Calculated properties

formula & space group & case & theory & remark & result & measured \\
\hline
MnTlO$_{4}$ & Pnma & - & HSE06 & - & computed least direct gap 2.13 eV & - \\
ZrCuNaTe$_{3}$ & Pnma & - & r²SCAN+rVV10 & - & density 5.76 g/cm³; energy above competing phases -8 meV/atom; cohesive energy 4.00 eV/atom & - \\
ReRb$_{2}$Br$_{6}$ & P$\bar{3}$m1 & - & r²SCAN+rVV10 & - & largest atomic moment 1.94 μB; magnetisation 0.00 T; lead of parallel spins over the best other order -22 meV per magnetic atom & - \\
HoAu & Cmcm & - & PBE & - & shear modulus 18 GPa; Young's modulus 50 GPa & - \\
CuCs$_{2}$Sb & Cmcm & - & HSE06 & - & computed band gap 1.89 eV & - \\
AlIn$_{2}$Br$_{6}$ & P$\bar{4}$ & - & HSE06 & - & computed least direct gap 3.26 eV & - \\
CuSi$_{2}$P$_{3}$ & Imm2 & - & r2SCAN & - & density 3.30 g/cm³; energy above competing phases 5 meV/atom; cohesive energy 4.17 eV/atom & - \\
ThCo3Cu2 & P6/mmm & transition: Curie & r²SCAN linear response & - & Curie-Weiss temperature by linear response 1072 K & - \\
NiNdO$_{3}$ & Pnma & - & PBE & 4f moments left out & largest atomic moment 0.64 μB; magnetisation 0.17 T; size of the spin polarisation at Fermi level 27 %; lead of parallel spins over the best other order 4 meV per magnetic atom & ordered moment = 2 μB (perovskite, for Nd, 0.2 K, large-moment Nd site) \\
Ga$_{2}$Ni$_{3}$Y & P6/mmm & - & PBE & - & net moment 0.00 μB per atom & - \\
La2Ti2O5Te2 & I4/mmm & - & HSE06 & - & net moment 0.00 μB per atom & - \\
SbCl$_{5}$·H$_{2}$O & P1 & - & optB86b-vdW & - & volume 22.7 Å³ per atom & - \\
NaWF6 & C2/m & - & r²SCAN+U & - & volume 16.7 Å³ per atom & - \\
BeFeMo & Cmcm & - & r2SCAN & - & largest atomic moment 2.20 μB; magnetisation 0.74 T; size of the spin polarisation at Fermi level 19 %; lead of parallel spins over the best other order 13 meV per magnetic atom & - \\
Ba2TiO4 & Fmm2 & start: r²SCAN & G0W0 from r²SCAN & - & least direct gap by G0W0 from r2SCAN 4.26 eV; excess of the least direct gap over the band gap by G0W0 from r2SCAN 0.16 eV & - \\
RuFeF$_{6}$ & R$\bar{3}$ & - & r2SCAN & - & energy of formation -2.22 eV per atom & - \\
MgGe2F6 & P21/c & - & HSE06 & - & computed band gap 6.00 eV & - \\
Ir$_{3}$Ru$_{4}$Zr$_{4}$As$_{6}$ & I4/mmm & - & PBE & - & density 10.75 g/cm³; cohesive energy 6.02 eV/atom; states at Fermi level 0.44 per eV per atom & - \\
zinc-blende CoO & F-43m & - & PBE+U & - & energy of formation -1.25 eV per atom & CoO (Fm-3m): formation enthalpy = -237.9 kJ/mol, or -1.233 eV/atom \\
Ba$_{2}$SbTe & I4$_{1}$/amd & no spin & r2SCAN & - & computed least direct gap 0.67 eV & - \\
Nb$_{2}$Zr$_{2}$U & R$\bar{3}$m & - & PBE & - & energy of formation 0.14 eV per atom & - \\
clinopyroxene MgGeO3 & C2/c & - & r2SCAN & - & density 4.43 g/cm³; energy above competing phases -8 meV/atom; cohesive energy 5.17 eV/atom & MgGeO3 (ilmenite, R-3): density = 4.97 g/cm³ \\
AgTe$_{2}$I & P2$_{1}$ & - & HSE06 & - & computed least direct gap 1.90 eV & - \\
Tc$_{2}$NbSb & Fm$\bar{3}$m & - & r²SCAN+rVV10 & - & volume 16.1 Å³ per atom & - \\